Simulation summary

Crystal & Space group & Case & Theory & Result \\
\hline
CuGaO$_{2}$ (copper gallium oxide) & #107 & - & r2SCAN+D3(BJ) & formation enthalpy -0.93 eV atom⁻¹ \\
LaLuO3 & P63/mmc & at 4 GPa & PBEsol+D3 & enthalpy with the R-3c phase taken as zero 32.72 meV/atom \\